Calculated properties

When initially bare Ta(110), after adsorbing 1.1 Cl per nm² (0.92 nm² cell) is calculated with r2SCAN+rVV10 (remark: from a provisional projection), the ⟨ICOHP⟩ of Cl–Ta bonds, added Cl bound to 3 Ta is -2.42 eV and the average covalent bond order ICOBI between Cl and Ta for newly added Cl bonded to 3 Ta is 0.33.